Simulation summary

crystal, symmetry, case, functional, remark, result
ZrSn3S8, P2/m, "two-dimensional (2D) nanosheet, 2-layer-thick film", r2SCAN+D3(BJ), -, cleavage energy 0.32 J/m²
ScYO3, Cm, -, GGA-PBEsol, -, volume 13.3 Å³ per atom
GeC, Cm, "Ge-site Sb (SbGe) (site 5 of 5), 1 out of 15", GGA-PBEsol, doubtful: it relaxed to a cell whose proportions differ from the given one's by over 8%, calculated widest gap near the Fermi level 1.796 eV; calculated gap between filled and empty levels 0.000 eV
CdTe, -, "(10-10) surface slab, film thickness ~12 Å", PBE0@PBE, -, ionization energy 6.14 eV